Computed values

At the SevenNet-l3i5 (machine-learned potential) level, orthorhombic Ag<sub>3</sub>Ir<sub>3</sub>Ru<sub>2</sub> (Pmm2, No. 25) shows an atomic volume of 15.4 A^3/atom. At the r2SCAN level, hexagonal Co<sub>6</sub>MoNb (P-6m2, No. 187) shows an atomic volume of 11.4 A^3/atom.